ordered Mg0.4Hg0.6S (space group I-4m2) by HSE06 -> mass density 5.471 g/cm^3, mean NN distance 2.499 Å, lattice parameter a 4.132 Å, unit-cell parameter c 28.83 Å, mean bond length between the Hg site and its 4 nearest neighbours 2.563 Å
Ti2Cu3Ni (space group Cmmm) by r2SCAN -> cell volume per atom 12.9 Å3/atom